Calculated properties

Na2CuV2O4F6·2H2O (P2_1/c) by r2SCAN+U -> calculated E_gap 2.51 eV
Mg4ZnGa2 (Cmcm) by r2SCAN meta-GGA -> Zn-3d N(EF) per eV per Zn atom 0.004, Ga-4s N(EF) per eV per Ga atom 0.085, Ga-4p N(EF) per eV per Ga atom 0.40
CoMnB2O5 (P-1) by r2SCAN+U shifted to the HSE06 gap -> refractive index at 589 nm for light polarized at 33° to a 1.72, refractive index at 589 nm in a direction 36° from the b axis 1.79, index of refraction at 589 nm for light polarized 42° from the c-axis 1.81
Tl3AgTe2Se6 (C2/m) by HSE06 hybrid DFT -> calculated E_gap 0.10 eV
RbMnAs2O7 (P-1) by r2SCAN+U -> electric field gradient (EFG) Vzz at manganese nuclei -3.71 ×10²¹ V/m², EFG asymmetry parameter η at the Mn site 0.09, abs(CQ) for Mn 29.6 MHz, highest-frequency Mn NQR line 8.87 MHz
Pt2CuIn4 (R-3m) by r2SCAN meta-GGA -> g(EF) 0.41 per eV per atom
HgSbAs (P3m1) by r2SCAN+rVV10 -> bulk modulus B 34 GPa
YCo2Zn10 (Fmmm) by r2SCAN meta-GGA -> Y-4d N(EF) per eV per Y atom 0.96, Co-3d N(EF) per eV per Co atom 0.48, Zn-3d N(EF) per eV per Zn atom 0.008
Cs2As2Te5 (P-1) by r2SCAN+rVV10 -> volume 39.0 Å³ per atom
LuNi7O12 (Im-3) by r2SCAN+U -> ΔHf -1.28 eV per atom
Ba2CuGe3 (Fmmm) by r2SCAN meta-GGA -> electric field gradient (EFG) Vzz at copper nuclei 5.87 ×10²¹ V/m², EFG asymmetry parameter η at the Cu site 0.02, abs(CQ) for Cu 31.2 MHz, highest-frequency Cu NQR line 15.6 MHz
Ba(AsF6)2 (P-1) by r2SCAN+rVV10 shifted to the HSE06 gap -> n(0) 1.47, ion-clamped dielectric constant 2.17, refractive index at 589 nm 1.48, long-wavelength birefringence 0.011, optical birefringence at 589 nm 0.011, constringence 100
CdGaTaO5 (C2/c) by r2SCAN meta-GGA -> electron density-of-states effective mass 0.43 mₑ, conduction band effective density of states Nc at 300 K 7e+18 cm^-3, ΔE to next CB 1.04 eV, effective hole mass 2.8 mₑ, density of states effective mass of holes 5.4 mₑ, 300 K effective density of valence-band states NV 3.2e+20 cm^-3
C14H24N6O12S2Zn (P-1) by r2SCAN+rVV10 -> N 2p orbital occupancy per atom 3.5, VBM-referenced center of mass of the occupied N 2p partial DOS -6.15 eV, H 1s orbital occupancy per atom 0.5, VBM-referenced center of mass of the occupied H 1s partial DOS -7.04 eV, Zn 3d orbital occupancy per atom 10, VBM-referenced center of mass of the occupied Zn 3d partial DOS -5.05 eV
C6H18I2N2 (P2_1/c) by r2SCAN+rVV10 -> electron density-of-states effective mass 1.0 mₑ, conduction band effective density of states Nc at 300 K 2.6e+19 cm^-3, ΔE to next CB 0.03 eV, effective hole mass 2.9 mₑ, density of states effective mass of holes 4.6 mₑ, 300 K effective density of valence-band states NV 2.5e+20 cm^-3
Pt2TiGa (Pmmn) by r2SCAN meta-GGA -> mean Bader effective charge QB of Pt -1.05 e, mean Bader effective charge QB of Ti 1.59 e, mean Bader effective charge QB of Ga 0.52 e
CuTiTeO6 (C2/c) by r2SCAN+U -> mean Bader effective charge QB of Cu 1.35 e, mean Bader effective charge QB of Ti 2.39 e, mean Bader effective charge QB of Te 3.44 e, mean Bader effective charge QB of O -1.20 e
HfMnRu2 (Fm-3m) by r2SCAN meta-GGA -> Hf 5d orbital occupancy per atom 2.9, mean energy of the filled hafnium 5d states measured from the Fermi level -2.86 eV, Mn 3d orbital occupancy per atom 5.5, mean energy of the filled manganese 3d states measured from the Fermi level -2.81 eV, Ru 4d orbital occupancy per atom 7.5, mean energy of the filled ruthenium 4d states measured from the Fermi level -2.34 eV
AgGa2Al5 (I4/mmm) by r2SCAN meta-GGA -> Ag-4d N(EF) per eV per Ag atom 0.067, Ga-4s N(EF) per eV per Ga atom 0.11, Ga-4p N(EF) per eV per Ga atom 0.18, Al-3p N(EF) per eV per Al atom 0.19
Sr2RhZn5 (I4mm) by r2SCAN meta-GGA -> mean Bader effective charge QB of Sr 1.34 e, mean Bader effective charge QB of Rh -1.23 e, mean Bader effective charge QB of Zn -0.29 e
arsenopyrite-type RhP2 (P2_1/c) by r2SCAN meta-GGA -> average QTAIM atomic volume of Rh 14.7 Å3, average QTAIM atomic volume of P 15.3 Å3
V(SO4)F (P-1) by r2SCAN+U -> magnetic moment per atom 0.29 μB per atom
Hf2ZrMn (P4/mmm) by r2SCAN meta-GGA -> bare intraband plasma frequency ħω_p 3.50 eV, minimum unscreened plasma energy over polarizations 2.28 eV, energy of the lowest plasmon mode 8.78 eV, negative of the ratio of the real to the imaginary part of the permittivity at 633 nm 0.34, solar absorptivity of the opaque material 38 %, fraction of daylight transmitted by a 10-nm-thick film 29 %
Pd4Ag3Bi (I4/mmm) by r2SCAN meta-GGA -> abs(CQ) for Bi 111 MHz, highest-frequency Bi NQR line 18.5 MHz
Rb2CoSe2 (Ibam) by r2SCAN+rVV10 -> mean Bader effective charge QB of Rb 0.78 e, mean Bader effective charge QB of Co 0.73 e, mean Bader effective charge QB of Se -1.15 e
La3CoAlS7 (P6_3) by r2SCAN meta-GGA -> ΔE to next VB (same spin) 0.00 eV
U3Ni3Sn4 (I-43d), 119Sn Mössbauer spectrum by r2SCAN meta-GGA -> δ(Sn) relative to CaSnO3 or SnO2 1.84 mm/s
RbTlSiSe3 (C2/m) by r2SCAN+rVV10 -> calculated SOC-corrected minimum direct gap 2.42 eV
Li3TlCl6 (R3) by r2SCAN shifted to the HSE06 gap -> direct absorption edge (α = 1 μm⁻¹) 3.59 eV, calculated absorption onset relative to the band gap 0.07 eV, direct absorption edge (α = 10 μm⁻¹) 3.75 eV, absorption coefficient at 589 nm from direct transitions 0.00 per μm, ideal solar cell efficiency for a 0.5 μm thick absorber with direct absorption only 0.9 %
Ba2PtZn6Al (R-3m) by r2SCAN meta-GGA -> g(EF) 0.43 per eV per atom
La2FeAl4Ge2 (I4/mmm) by r2SCAN meta-GGA -> minimum Fe–Al interatomic distance 2.48 Å, minimum Al–Ge interatomic distance 2.82 Å, minimum La–Ge interatomic distance 3.06 Å
Ba5Sn2As6 (Pbam) by HSE06 hybrid DFT -> calculated direct gap Eg^dir 0.53 eV, bandgap calculated with spin–orbit coupling (SOC) 0.47 eV, calculated SOC-corrected minimum direct gap 0.47 eV